Q: What does r2SCAN+rVV10 give for sphalerite-type AlN with Li and Hf occupying 2.08% and 4.17% of the cation sublattice, respectively (zero stress, one Al45Hf2LiN48 special quasirandom structure (SQS))?
A: The mean Bader charge of Al is 2.49 e, the mean Bader charge of Li is 0.87 e, the mean Bader charge of Hf is 2.29 e and the mean Bader charge of N is -2.45 e.

Task: estimate the r2SCAN+rVV10 result for layered hexagonal AlN co-doped with 4.17 cat% Mg and 4.17 cat% Ge, held flat (zero stress, one Al44Mg2Ge2N48 special quasirandom structure (SQS)).
Answer: mean Bader charge of Al 2.53 e, mean Bader charge of Mg 1.71 e, mean Bader charge of Ge 2.16 e and mean Bader charge of N -2.48 e

Task: estimate the r2SCAN+rVV10 result for Al/P co-doped orthorhombic Pbcn HfO2 with 3.12% Al and 3.12% P on the cation sites (zero stress, one Hf30AlPO64 special quasirandom structure (SQS)).
Answer: mean Bader charge of Al 2.61 e, mean Bader charge of Hf 2.74 e, mean Bader charge of P 3.69 e and mean Bader charge of O -1.38 e

Q: What does r2SCAN+rVV10 give for layered hexagonal AlN co-doped with 8.33 cat% Mg and 8.33 cat% Zr, held flat (εxx = εyy = -3% referred to the wurtzite phase's (0001) plane, one SQS realization, Al40Mg4Zr4N48)?
A: The mean Bader charge of Al is 2.52 e, the mean Bader charge of Mg is 1.69 e, the mean Bader charge of Zr is 2.28 e and the mean Bader charge of N is -2.43 e.

Q: What does r2SCAN+rVV10 give for w-AlN with 12.5% of the cation sites occupied by Mg and 12.5% by Hf (dopants filling adjacent c-planes in sequence) (variable-cell relaxation to zero stress, Al36Mg6Hf6N48 supercell)?
A: The mean Bader charge of Al is 2.50 e.

Q: What does r2SCAN+rVV10 give for layered hexagonal (held flat) AlN with Be on 8.33% of the cation sites and Ti on 8.33% of the cation sites (stress-free, one quasi-random Al40Be4Ti4N48 cell)?
A: The mean Bader charge of Al is 2.53 e, the mean Bader charge of Be is 1.75 e, the mean Bader charge of Ti is 2.06 e and the mean Bader charge of N is -2.42 e.

Q: What does r2SCAN+rVV10 give for rock salt-type AlN:Sr,Hf (8.33% Sr, 8.33% Hf, relative to all cations) (zero stress, one Al40Sr4Hf4N48 special quasirandom structure (SQS))?
A: The mean Bader charge of Al is 2.52 e, the mean Bader charge of Hf is 2.40 e, the mean Bader charge of Sr is 1.38 e and the mean Bader charge of N is -2.41 e.